## cubic thallium(I) borohydride [F-43m]
r2SCAN+rVV10 results
net spin moment: 0.00 μB/atom

## hexagonal Lu2 Re1 Tc3 [P63/mmc]
r2SCAN results
net spin moment: 0.00 μB/atom

## Hg3(BO3)2 [R-3c]
PBEsol results
net spin moment: 0.00 μB/atom

## trigonal Cl4 P1 S1 Zr4 [P-3m1]
vdW-DF3-opt2 results
net spin moment: 0.00 μB/atom

## PbSb [Fm-3m]
r2SCAN results
net spin moment: 0.00 μB/atom

## trigonal Ge1 Li1 S1 [P-3m1]
HSE06 results
net spin moment: 0.00 μB/atom

## FeOCl-type titanium nitride iodide
rev-vdW-DF2 results
net spin moment: 0.00 μB/atom

## tetragonal ordered Na0.5Li0.5I [I-42d]
r2SCAN results
net spin moment: 0.00 μB/atom

## rhombohedral La2 P1 [R-3m]
r2SCAN+rVV10 results
net spin moment: 0.16 μB/atom

## triclinic As5 Cu1 Ge3 Mg1 [P1]
r2SCAN results
net spin moment: 0.00 μB/atom

## trigonal As2 Mn1 Sr1 Zn1 [P3m1]
r2SCAN results
net spin moment: 0.00 μB/atom

## NaCl-type dysprosium monosulfide
r2SCAN results
remark: 4f moments left out
net spin moment: 0.00 μB/atom

## trigonal Ga1 Na1 O2 Ti2 [P-3m1]
r2SCAN results
net spin moment: 0.00 μB/atom

## Ge5Te4I2 [P-3m1]
vdW-DF-cx results
net spin moment: 0.00 μB/atom

## orthorhombic Pt3 Ta1 [Pmma]
r2SCAN results
net spin moment: 0.00 μB/atom

## orthorhombic Co2 Ge2 Nb1 Si2 Y1 [Pmma]
r2SCAN results
net spin moment: 0.00 μB/atom

## rhombohedral F6 Ir1 Na3 [R-3]
r2SCAN+rVV10 results
net spin moment: 0.00 μB/atom

## triclinic potassium pentafluorodistannate(II) [P-1]
r2SCAN+rVV10 results
net spin moment: 0.00 μB/atom

## TlSe-type KInS2 [I4/mcm]
r2SCAN+rVV10 results
net spin moment: 0.00 μB/atom

## tetragonal niobium phosphide [I41md]
r2SCAN+rVV10 results
net spin moment: 0.00 μB/atom

## trigonal Ag1 Bi1 Pb1 Se3 [P3m1]
r2SCAN+rVV10 results
net spin moment: 0.00 μB/atom

## tetragonal As2 Cd1 Mg2 [I-42d]
r2SCAN+rVV10 results
net spin moment: 0.00 μB/atom

## monoclinic Ga1 K3 O3 [C2/m]
r2SCAN results
net spin moment: 0.00 μB/atom

## rhombohedral ordered NaTa0.5Nb0.5O3 [R-3]
r2SCAN results
net spin moment: 0.00 μB/atom

## monoclinic K1 Mo2 Re1 Te3 [P21/m]
r2SCAN+rVV10 results
net spin moment: 0.00 μB/atom

## orthorhombic F3 Li3 Mn1 O1 [Pmmn]
r2SCAN+U results
net spin moment: 0.00 μB/atom

## monoclinic O4 Sn1 Ti1 [P2/c]
r2SCAN results
net spin moment: 0.00 μB/atom

## orthorhombic F4 Nb1 O1 Tl1 [Pmna]
r2SCAN+rVV10 results
net spin moment: 0.00 μB/atom

## tetragonal Al2 Ca1 Fe2 [I4/mmm]
r2SCAN results
net spin moment: 0.00 μB/atom

## tetragonal Au1 Ba1 F1 S1 [P42/ncm]
r2SCAN+rVV10 results
net spin moment: 0.00 μB/atom

## hexagonal Al3 Ba4 Bi1 Rb1 Zn2 [P-6m2]
r2SCAN results
net spin moment: 0.00 μB/atom

## rhombohedral zirconium monochloride [R-3m]
optB86b-vdW results
net spin moment: 0.00 μB/atom